First-principles data

At the r²SCAN+D3(BJ) level, In2SeS in Pmn21 shows a formation energy of -0.7 eV per atom.
At the LDA level, cubic Na in Im-3m (remark: doubtful: the k-mesh, or the interpolation on it, may be too coarse) shows a density of states N(E) averaged over approximately EF ± 0.4 eV of 0.510 states/eV per atom.
According to GGA-PBEsol, a (11-20) slab of trigonal Co3NiPt2Si3 in P3m1 (3.8-Å-thick slab) has a computed energy gap of 0.0 eV.
At the HSE level, the (11-20) surface of Rb2LiCoCl6 in P-3m1 (10.3 Å film) shows a surface energy σ of 0.2 J/m^2.